Calculated properties

* Mn2PtTe6 (P-31m): r²SCAN+rVV10 formation energy -0.39 eV per atom
* vaterite-type BErO3 (C2/c): r²SCAN formation energy -3.42 eV per atom
* Al2(HPO3)3·4H2O (P2_1): r²SCAN formation energy -1.75 eV per atom
* AlCa3In2 (Cmmm): r²SCAN formation energy -0.45 eV per atom
* Ba2Pt5Si (I4mm): r²SCAN formation energy -0.80 eV per atom
* Sb2F13 (P-1): r²SCAN+rVV10 formation energy -1.92 eV per atom
* Al2CuSr (Cmcm): r²SCAN formation energy -0.33 eV per atom
* In3SbSe6 (P2_1/m): r²SCAN+rVV10 formation energy -0.53 eV per atom